Calculations on ScZrTaO$_{6}$ (space group P$\bar{3}$1c, #163) (at the lattice parameters of ScTiTaO$_{6}$) with HSE06 yield a calculated smallest direct gap of 5.398 eV and a hole mass (harmonic mean over directions) of 1.089 m_e.
With mBEEF, we obtain for Al$_{7}$PSb$_{6}$ (space group I$\bar{4}$m2, #119) a calculated smallest direct gap of 1.342 eV.